Computed values

Calculations on a 2D sheet of HfZrTe2Se2 with revPBE (remark: doubtful) yield a work function of 4.8 eV. Calculations on a 2D sheet of PdTaNbTe6 with r2SCAN yield a work function of 4.7 eV. Calculations on a 2D sheet of FeI2 with MS2 yield a work function of 5.2 eV. Calculations on a 2D sheet of Zn2SSe with WC (remark: doubtful) yield a work function of 4.9 eV. With PBEsol, we obtain for a 2D sheet of VNbS4 (+4% biaxial strain in its plane) (remark: doubtful) a work function of 6.0 eV. Calculations on a 2D sheet of VSe2 (on the lattice of MoSe2) with PBEsol yield a work function of 5.5 eV. Calculations on a 2D sheet of CoTe2 (+2% biaxial strain in its plane) with PBE yield a work function of 5.0 eV. With PBE, we obtain for a 2D sheet of ZrTe2 a work function of 4.9 eV. Calculations on a 2D sheet of PdTa2S4Se2 with PBE (remark: doubtful) yield a work function of 5.3 eV. With HSE06, we obtain for a 2D sheet of TiMoSe3Te (remark: doubtful: this k-mesh is coarse for a metal) a work function of 5.8 eV. With r2SCAN, we obtain for a sheet of ReSeTe a work function of 4.2 eV. Calculations on a 2D sheet of ZrTiAs2Br2 with revPBE yield a work function of 4.9 eV. With PBEsol, we obtain for a 2D sheet of HfWSe2Te2 (remark: doubtful) a work function of 4.8 eV. With PBEsol, we obtain for a 2D sheet of AlTaSe2Te2 (remark: doubtful) a work function of 4.8 eV. Calculations on a sheet of GeBiSbSe4 (+2.4% biaxial strain in its plane) with PBEsol (remark: doubtful) yield a work function of 5.8 eV. Calculations on a 2D sheet of FeSe (+1.6% biaxial strain in its plane) with PBE (remark: doubtful) yield a work function of 4.4 eV. With revPBE, we obtain for a 2D sheet of TiSeTe (remark: doubtful) a work function of 4.6 eV. With vdW-DF, we obtain for a 2D sheet of IrO2 (+2% biaxial strain in its plane) a work function of 6.8 eV. With PBE, we obtain for a 2D sheet of SnCuO2 (+2.4% uniaxial strain in its plane, at right angles to a shortest lattice vector, other dimensions held) a work function of 5.2 eV. Calculations on a 2D sheet of Si with PBE yield a work function of 4.6 eV. With PBE, we obtain for a 2D sheet of ZrSnSe4 a work function of 5.8 eV. Calculations on a 2D sheet of V2Se3Te (-1.2% biaxial strain in its plane) with PBE (remark: doubtful) yield a work function of 4.9 eV. Calculations on a sheet of VMoTe4 (on the lattice of WMoTe4) with r2SCAN (remark: doubtful) yield a work function of 5.0 eV. With r2SCAN, we obtain for a 2D sheet of TaSnS3Se (+1% biaxial strain in its plane) (remark: doubtful) a work function of 5.5 eV. Calculations on a 2D sheet of Sc2C2IBr with PBE (remark: doubtful) yield a work function of 4.8 eV. Calculations on a 2D sheet of TaWTe4 (+1.5% biaxial strain in its plane) with PBEsol yield a work function of 4.9 eV. Calculations on a sheet of VSnSe4 (+0.8% biaxial strain in its plane) with PBEsol yield a work function of 5.5 eV. Calculations on a 2D sheet of FeTaSe4 (+1.2% uniaxial strain along a shortest lattice vector) with PBEsol yield a work function of 4.8 eV. With LDA, we obtain for a 2D sheet of HfPtSe2Te2 (-0.75% biaxial strain in its plane) (remark: doubtful) a work function of 4.8 eV. With PBEsol, we obtain for a 2D sheet of CaGeSe3 (remark: doubtful) a work function of 6.6 eV. Calculations on a sheet of Hf3TaS6Se2 with PBE yield a work function of 5.3 eV. Calculations on a sheet of RuOCl2 with PBE yield a work function of 5.7 eV.